At the PET-OMat-S (machine-learned potential) level, In2AlGaS4 in No. 5 (external pressure of 6 GPa) (remark: doubtful: the cell's symmetry or starting geometry may have kept it from a lower structure) shows a volume per atom of 20.6 Å³/atom.
According to HSE06+D3, C20H14N4 in No. 2 (external pressure of 3 GPa) has a calculated band gap of 2.53 eV.
At the DFT-PBEsol level, CdAsP in No. 5 (external pressure of 1 GPa) shows a volume per atom of 20.2 Å³/atom.
At the DFT-HSE06 level, HfPtSe2Te2 in C2/m shows a calculated band gap of 0.00 eV.